DFT results

single adsorbed nickel atom on (111)-oriented platinum strained 1.5% in biaxial tension / DFT (PBEsol) / distance to the nearest Pt atom (at the easiest hop's saddle) 2.33 Å / height above the clean surface's outermost atom (at the easiest hop's saddle) 1.66 Å / Bader charge (at the easiest hop's saddle) 0.35 e / magnitude of its Hirshfeld spin moment (at the easiest hop's saddle) 0.78 μB